DFT results

monoclinic Ga2S3 [Cc] by HSE06 (remark: doubtful: two programs disagree under PBEsol) -> average nearest-neighbor distance 2.249 Å, distance from gallium to the closest atom in its first coordination shell 2.204 Å
Cd3ZnS3Te [P3m1], +3% biaxial strain in the (0001) plane, other dimensions held by r2SCAN -> average nearest-neighbor distance 2.546 Å, distance from zinc to the closest atom in its first coordination shell 2.344 Å, longest Zn bond length in the first coordination shell 2.562 Å
YScAl2N4 [C2/m], +4.5% biaxial strain in the (001) plane, other dimensions held by r2SCAN -> average nearest-neighbor distance 2.146 Å, distance from aluminum to the closest atom in its first coordination shell 2.053 Å
cubic IrNiCuAl [F-43m, no. 216], lattice fixed to that of IrPtCuAl by r2SCAN -> average nearest-neighbor distance 2.592 Å, average nearest-neighbor distance at the 8-coordinate Ni site 2.592 Å
tetragonal Zn3WN4 [I-42m, no. 121], -3% biaxial strain parallel to (100), zero out-of-plane strain by r2SCAN -> average nearest-neighbor distance 1.909 Å, distance from nitrogen to the closest atom in its first coordination shell 1.862 Å, longest N bond length in the first coordination shell 1.999 Å
Sr2ScSbO6 [I4/m], +1.6% biaxial strain in the (110) plane, other dimensions held by r2SCAN -> average nearest-neighbor distance 2.135 Å, distance from scandium to the closest atom in its first coordination shell 2.083 Å, longest Sc bond length in the first coordination shell 2.123 Å
V2FePd5 [I4/mmm], on the lattice of Co2FePd5 by PBEsol -> average nearest-neighbor distance 2.630 Å, average nearest-neighbor distance at the 12-coordinate V site 2.637 Å
NbAsS [Immm], +3% uniaxial strain along [001], other dimensions held by PBEsol -> average nearest-neighbor distance 2.523 Å, distance from sulfur to the closest atom in its first coordination shell 2.569 Å, longest S bond length in the first coordination shell 2.663 Å
orthorhombic ordered Y2Se1.5S1.5 [Pmc2_1, no. 26], lattice fixed to that of La4Se3S3 by HSE06 -> average nearest-neighbor distance 2.844 Å, first-shell ⟨d⟩ at the Y site 3.043 Å
orthorhombic MgRuGa [Pmmm, no. 47], +2.4% biaxial strain parallel to (100), zero out-of-plane strain by r2SCAN -> average nearest-neighbor distance 2.610 Å, distance from ruthenium to the closest atom in its first coordination shell 2.534 Å, longest Ru bond length in the first coordination shell 2.950 Å
trigonal Ba2SeH2 [P-3m1, no. 164], lattice fixed to that of Sr2SeH2 by HSE06 -> average nearest-neighbor distance 2.651 Å, average nearest-neighbor distance at the 4-coordinate Ba site 2.583 Å
tetragonal ordered Mg0.5Cd0.5S [P4/mmm, no. 123], lattice fixed to that of MgCdSe2 by r2SCAN -> average nearest-neighbor distance 2.797 Å, average nearest-neighbor distance at the 6-coordinate S site 2.798 Å
InGa4PBi4 [R3m], on the lattice of InGa4PSb4 by r2SCAN -> average nearest-neighbor distance 2.605 Å, average nearest-neighbor distance at the 4-coordinate Bi site 2.678 Å
tetragonal CuAlSnSe4 [I-4, no. 82], +2% biaxial strain parallel to (001), zero out-of-plane strain by HSE06 -> average nearest-neighbor distance 2.449 Å, distance from aluminum to the closest atom in its first coordination shell 2.419 Å, longest Al bond length in the first coordination shell 2.419 Å
B4AlSb3As2 [Imm2], +2.25% uniaxial strain along [001], other dimensions held by r2SCAN -> average nearest-neighbor distance 2.219 Å, distance from arsenic to the closest atom in its first coordination shell 2.111 Å, longest As bond length in the first coordination shell 2.213 Å
Ba4Cu [Pm-3m], on the lattice of Ba4Pt by r2SCAN -> average nearest-neighbor distance 3.452 Å, average nearest-neighbor distance at the 6-coordinate Cu site 3.188 Å
rhombohedral SbInF6 [R-3, no. 148], lattice fixed to that of SbRhF6 by r2SCAN -> average nearest-neighbor distance 2.087 Å, average nearest-neighbor distance at the 6-coordinate In site 2.072 Å
rhombohedral YZnPO [R-3m, no. 166], applied [1-100]–[11-20] shear of +4.5% by HSE06 -> average nearest-neighbor distance 2.297 Å, distance from phosphorus to the closest atom in its first coordination shell 2.358 Å, longest P bond length in the first coordination shell 2.562 Å
rhombohedral Hg2Cd3S4Se [R3m, no. 160], lattice fixed to that of Hg2Zn3S4Se by r2SCAN -> average nearest-neighbor distance 2.429 Å, average nearest-neighbor distance at the 4-coordinate Cd site 2.434 Å
rhombohedral In4NP3 [R3m, no. 160], +3% biaxial strain parallel to (0001), zero out-of-plane strain by r2SCAN -> average nearest-neighbor distance 2.450 Å, distance from phosphorus to the closest atom in its first coordination shell 2.555 Å, longest P bond length in the first coordination shell 2.584 Å
RuPdSi2 [Fm-3m], on the lattice of RuPdGa2 by r2SCAN -> average nearest-neighbor distance 2.622 Å, average nearest-neighbor distance at the 8-coordinate Si site 2.622 Å
tetragonal Ca2Ag3La [P4/mmm, no. 123], lattice fixed to that of Ca2Mg3La by r2SCAN -> average nearest-neighbor distance 3.420 Å, first-shell ⟨d⟩ at the Ag site 3.621 Å
rhombohedral Cs4BeSb2 [R-3m, no. 166], lattice fixed to that of Cs4BeAs2 by r2SCAN -> average nearest-neighbor distance 3.022 Å, first-shell ⟨d⟩ at the Sb site 2.217 Å
monoclinic GaVO4 (gallium vanadate) [P2/c, no. 13], lattice fixed to that of GaTaO4 by HSE06 -> average nearest-neighbor distance 1.812 Å, average nearest-neighbor distance at the 6-coordinate V site 1.929 Å